Computed values

We ran HSE06 on r2SCAN+rVV10 geometries on tetragonal (P42/nmc) Hf$_{0.5}$Zr$_{0.5}$O$_2$:Na with Na at a cation-site fraction of 6.25% and compensating V_O at an O-site fraction of 4.69% (zero external stress, random alloy modelled by one Hf$_{15}$Zr$_{15}$Na$_2$O$_{61}$ SQS) (remark: the same calculation in r2SCAN+rVV10 missed its lab check; the tetragonal cell is distorted, and is tetragonal only on average) and found that its energy relative to the polar orthorhombic Pca2_1 phase is -48.9 meV per formula unit.

When an In atom (bonded to 6 O at 2.09 to 2.22 Å) in amorphous In-Ga oxide (In:Ga = 3:1) (defect-free, quenched sample 7) is calculated with LAK on r2SCAN geometries (remark: such values missed their lab check, which had only other elements; a learned potential made the glass), the indium-115 quadrupolar coupling C_Q is 159 MHz.